DFT results

Compound  Space group  System  Theory  Remark  Result
the reaction Ir(EtCp)* → Ir(cyclo[C(CH2CH2)CHCHCHCH])* + H* on Ir(100)  -  -  harmonic transition-state theory on optB88-vdW//rev-vdW-DF2  the same calculation in rev-vdW-DF2 missed its lab check on barriers  log10 of the rate constant of the forward reaction in s⁻¹ at 200 °C 5.7; log10 of the rate constant of the forward reaction in s⁻¹ at 300 °C 6.8; log10 of the rate constant of the forward reaction in s⁻¹ at 400 °C 7.5
monoclinic hafnium(IV) oxide  No. 14  La_Hf-W_Hf associate, charge +2, spin 1/2, about C1 symmetry, nucleus: Hf with 7 O at 2.00 to 2.57 Å, 2.19 Å from the atom with the most spin  DD-PBE0 on HSE06 geometries  -  ∫(ρ↑ − ρ↓) dV over the atom's Voronoi cell -0.014 electrons
a-In–Ga–Zn–O with cation ratio In:Ga:Zn = 2:3:1  -  O atom (bonded to 2 In and 1 Ga; 2.85 Å from the defect) at interstitial H (charge -1; as H on metal; nearest metals Ga at 1.7 Å, Zn at 1.7 Å, Ga at 2.5 Å, In at 3.5 Å and In at 3.6 Å)  r²SCAN  not checked against measurements; a learned potential made the glass; usually not the lowest form at this charge; includes a lasting rearrangement of the glass; without the cell's charged background, about 0.2 eV higher per unit of positive charge; with the core hole its sign may differ  initial-state ΔBE(O 1s) vs. the O mean in the defect-free film -0.07 eV; ΔE_B(O 1s, initial state) with respect to the same site in the defect-free cell -0.04 eV
HF adsorbed on the Rh (100) facet  -  -  r²SCAN+rVV10//rev-vdW-DF2  the same calculation in rev-vdW-DF2 missed its lab check  binding energy to the surface (negative if bound) -0.30 eV
F-43m AlSb host with beryllium incorporated at 3.12% of the aluminum lattice positions (5.4×10²⁰ cm⁻³)  -  periodic array of neutral dopants, at the undoped r2SCAN+rVV10 lattice, site symmetry -43m  r²SCAN  not checked against measurements  mean nearest-neighbour distance of beryllium 2.492 angstrom; shift of Be away from its nominal lattice site 0.00 angstrom; mean radius R_1 of the replaced atom's first coordination shell in the dopant-free host 2.667 angstrom
gas-phase dissociation CoCp(CO)(NCMe)⁺ → CoCp(NCMe) + CO⁺  -  NCMe: acetonitrile  ωB97M-V//ωB97X-D3(BJ)  not checked against measurements; the double hybrid and the other functionals disagree; a ground state's spin is unsure  energy of dissociation at 0 K 9.46 eV
reactant complex of the gas-phase abstraction Pt(CH3)2(cod) + F → Pt(CH2)(CH3)(cod) + HF  -  doublet; cod: 1,5-cyclooctadiene  ωB97X-D3(BJ)  -  S_rel (298 K, 1 bar, separated reactants as zero) -120.5 J/(mol K); Pt···F separation in the additional bonding contact between the reactants 2.00 angstrom; Mayer bond order of the additional Pt–F bond between the two reactants 0.66; sum of Hirshfeld charges on the atoms of the first reactant 0.39 e; sum of atomic spin populations over the first reactant 0.94
pre-reactive complex for gas-phase ligand exchange between Nb(CH3)2Cl3 and Al(CH3)3 to form Nb(CH3)3Cl2 and Al(CH3)2Cl  -  singlet  PW6B95-D3(BJ)//ωB97X-D3(BJ)  not checked against measurements  H(298 K) − ΣH(free reactants, 298 K) -33.8 kJ mol⁻¹
monoclinic ZrO2  P21/c  Sr on Zr's site next to a vacancy of O, charge +1, spin 1/2, on the O site with 3 Zr at a mean 2.09 Å, about C1 symmetry, nucleus: O with 3 Zr at 2.10 to 2.19 Å, 1 O at 2.24 Å and 1 Sr at 2.40 Å, 2.24 Å from the atom with the most spin  HSE06  this charge is never the stable one  isotropic hyperfine interaction with the oxygen-17 nucleus -32.8 MHz; A_dip(¹⁷O) (A∥ = A_iso + 2A_dip) -33.5 MHz; electric quadrupole interaction constant eQV_zz/h of O-17 -2.50 MHz; quadrupolar asymmetry parameter η_Q 0.53; ∫(ρ↑ − ρ↓) dV over the atom's Voronoi cell 0.196 electrons; site-projected net spin of s character (PAW sphere) 0.005 electrons
reaction Ni(CH3C(CH2)CH3)Cl* → NiCl* + CH3C(CH2)CH3* on Al-terminated NiAl(100)  -  -  harmonic transition-state theory on rev-vdW-DF2  this method missed its lab check on barriers; the barrier may be too low, as DFT didn't follow the whole path  base-10 logarithm of the per-site reverse rate constant in s⁻¹ at 300 °C and unit coverages 5.7
amorphous In-Ga-Zn oxide (In:Ga:Zn = 1:1:4)  -  Ga atom (bonded to 4 O; to 5 O without the defect; 3.96 Å from the defect) at an O vacancy (charge +2; the missing O was bonded to 4 Zn; nearest metals Zn at 1.9 Å, Zn at 2.0 Å, Zn at 2.2 Å, Zn at 2.5 Å and Zn at 3.4 Å)  r²SCAN  not checked against measurements; a learned potential made the glass; includes a lasting rearrangement of the glass; without the cell's charged background, about 0.2 eV higher per unit of positive charge; with the core hole its sign may differ  initial-state ΔBE(Ga 1s) vs. the Ga mean in the defect-free film 0.46 eV; ΔE_B(Ga 1s, initial state) with respect to the same site in the defect-free cell 0.29 eV
the reaction SiH4* + Cl* → SiH3* + HCl* on Ru/Si-terminated CsCl-type RuSi(110) precovered with 7.2 Cl per nm²  -  0.97 nm² cell  RPBE//rev-vdW-DF2  the surface itself rearranges; the layer rearranges into a higher form than its reference, and a lower one may exist  E_act vs. separately adsorbed reactants 0.80 eV
fcc metallic silver  -  diffusion of the Mg_Ag-Vac_Ag complex, path: the lowest for long-range travel  PBEsol  -  E_mig 0.68 eV
conversion of CH3C(O)OOH and Si(OH)3(SbH2) to CH3COOH and Si(OH)3(OSbH2) in an aqueous medium  -  undissociated molecules at 1 mol/L in pure water, no explicit solvent  ωB97M-V/SMD//B3LYP-D4  checked against only a few measurements  free energy of reaction ΔG_r (T = 25 °C) -438.5 kJ mol⁻¹; electronic energy change of the reaction -444.6 kJ mol⁻¹
a 5-atom Ni cluster on monolayer MoTe2  -  -  r²SCAN+rVV10  this method missed its lab check; reactions weren't searched for, so a lower one may exist  energy of the configuration with broken surface bonds relative to the lowest-energy intact one -3.55 eV
β-Si3N4 (0001) with surface densities of 6.0 nm⁻² for OH and 6.0 nm⁻² for NH  -  C atom (bonded to 3 H and Al; one of 2 alike) of intact adsorbed AlMe2Cl, coverage 0.67 per nm²  r²SCAN+rVV10  the surface is metastable, as it has a lower form; a bond of the surface opens  shortest C–H bond length 1.09 angstrom; longest C–H bond 1.10 angstrom; r(C-Al) 1.96 angstrom; height z (z = 0 at the top heavy atom of the adsorbate-free surface) 2.3 angstrom
ZnO (P63mc) at a doping level of 1.2×10²¹ cm⁻³ (2.78% substitution of Zn by P)  -  periodic array of neutral dopants, at the undoped r2SCAN lattice, site symmetry m, no spin-orbit coupling  r²SCAN  the same calculation in HSE06 missed its lab check; another form is close in energy, and other methods may prefer it  m*_opt ∥ c (undoped host, rigid bands, same n) 0.457 m₀; conductivity effective mass perpendicular to c (pristine host, rigid-band model, same electron density) 0.477 m₀
adsorbed Si3H8 → adsorbed SiH3SiHSiH3 + adsorbed H on Co/Si-terminated CoSi(100) bearing 3.2 Me-amd ligands per nm²  -  1.56 nm² cell, Me-amd: N,N'-dimethylacetamidinate  RPBE//rev-vdW-DF2  the layer has a lower arrangement that the search missed; the barrier may be far too high, as the path may not begin at the reactant's lowest pose  transition-state energy relative to the gas-phase reactant 3.49 eV
vacant oxygen site near the boundary between amorphous SiO2 and the (-201) face of β-phase Ga2O3  -  1.0 Å into the β-Ga2O3 from interface 1, total charge +2, reaction: H in the O vacancy + H on a nearby anion → the vacancy + H2  HISS + transition-state theory with a kT/h prefactor  one path at one site in one model; not checked against measurements  base-10 logarithm of the zero-point-corrected forward rate in s⁻¹ at 125 °C -6.5; base-10 logarithm of the zero-point-corrected forward rate in s⁻¹ at 400 °C 1.7; log10 k_r (s⁻¹, ZPE-corrected, T = 125 °C) -5.8; log10 k_r (s⁻¹, ZPE-corrected, T = 400 °C) 2.1
iridium diffusion along the coincidence-site-lattice interface between rhodium (111) and titanium-terminated TiN(111)  -  matched at 16:13 surface cells, rotated by 13.9°, TiN strained by -0.4% and -0.4%  RPBE  the same calculation in r2SCAN missed its lab check; an idealized interface  relative energy of substitutional Ir, referenced to the most stable Ir state there 0.00 eV
heavily Sc-doped In2O3 (Ia-3) with 1.56% substitution on the In sublattice (4.8×10²⁰ cm⁻³)  -  periodic array of neutral dopants, site beside 6 O, at the undoped r2SCAN lattice, site symmetry 2, no spin-orbit coupling  LAK on r²SCAN geometries  not checked against measurements; another form is close in energy, and other methods may prefer it  electron–dopant coupling strength (RMS matrix element × cell volume, Δk = 0.54 Å⁻¹, 0.99 eV from the CB edge) 66 eV Å³
elemental silicon-I  -  Se_Si-Cl_i associate, charge 0, spin 1/2, about Cs symmetry, nucleus: Si with 4 Si at 2.35 to 2.37 Å, 5.82 Å from the atom with the most spin, mean of 2 alike  HSE06  probably depends on the cell's size; sensitive to the k-mesh  ∫(ρ↑ − ρ↓) dV over the atom's Voronoi cell 0.007 electrons; site-projected net spin of s character (PAW sphere) 0.002 electrons; N_p↑ − N_p↓ in the atom's PAW sphere 0.001 electrons
amorphous oxide of Ga and Zn in the atomic ratio 5:1  -  O atom (bonded to 3 Ga; 2.89 Å from the defect) at an O vacancy holding one H (charge -1; as H on metal; the missing O was bonded to 3 Ga and 1 Zn; nearest metals Ga at 1.6 Å, Ga at 1.7 Å, Ga at 2.3 Å, Zn at 2.6 Å and Ga at 3.4 Å)  r²SCAN  not checked against measurements; a learned potential made the glass; metals trap two of the electrons; without the cell's charged background, about 0.2 eV higher per unit of positive charge; with the core hole its sign may differ  initial-state ΔBE(O 1s) vs. the O mean in the defect-free film -0.58 eV; ΔE_B(O 1s, initial state) with respect to the same site in the defect-free cell -0.25 eV
a-SiOₓ (x = 1.5, Si44O66 model)  -  one NH3 molecule  r²SCAN+rVV10  not checked against measurements; the glass is a bond-switching model  ΔE_sol (free gas → lowest-energy site, negative if exothermic, median over 5 cells) -0.69 eV; zero-point-corrected solution energy at the lowest-energy site (gas-phase reference, negative when bound, median over 5 cells) -0.56 eV